DFT results

Compound  Symmetry  Case  Functional  Remark  Result
orthorhombic Hf<sub>2</sub>FeIr<sub>3</sub>  Cmmm  +0.75% uniaxial strain along [001]  LDA  -  density of states within about 0.2 eV of the Fermi level 0.826 states/eV per atom; spin polarisation near the Fermi level -34.45 %; largest spin moment on one atom 1.678 μB
monoclinic Y<sub>2</sub>Ag<sub>2</sub>Cd<sub>3</sub>  C2/m  -  PBEsol  -  volume 22 Å³ per atom
orthorhombic FeRuZn<sub>6</sub>  Cmcm  +1.5% shear strain between [010] and [001]  HSE06  -  density of states within about 0.4 eV of the Fermi level 0.160 states/eV per atom; largest spin moment on one atom 2.761 μB
orthorhombic La<sub>2</sub>Rh<sub>2</sub>PdSn<sub>3</sub>  Amm2  +2% biaxial strain in the (001) plane, other dimensions held  PBEsol  -  density of states within about 0.2 eV of the Fermi level 0.696 states/eV per atom; energy relative to the unstrained cell 11.21 meV/atom; mean in-plane stress, positive in tension 3.792 GPa
Cr3Sn  Pm-3n  -  AM05  -  volume 13 Å³ per atom
HfPtS3Te  P3m1  +3% uniaxial strain along [0001]  rev-vdW-DF2  doubtful: the gap is so narrow that the bands may be inverted  electron effective mass 0.60 electron masses
Ni3Ag  Pmm2  -  HSE06  -  calculated band gap 0.0 eV
C10H10Cl4N2Pt  C2/m  at 1 GPa  HISS  -  calculated smallest direct gap 2.601 eV
rhombohedral BaSn  R-3m  -  RPA@r²SCAN  -  energy relative to the P63/mmc structure 186.7 meV/atom
tetragonal Pb<sub>4</sub>Se<sub>3</sub>Te  P4mm  -  rev-vdW-DF2  -  formation energy -0.5 eV per atom
hexagonal AuSn  P6/mmm  -  vdW-DF-cx  doubtful  density of states within about 0.2 eV of the Fermi level 0.490 states/eV per atom
orthorhombic PbSnCdSe<sub>3</sub>  Imm2  -  r²SCAN  -  volume 27 Å³ per atom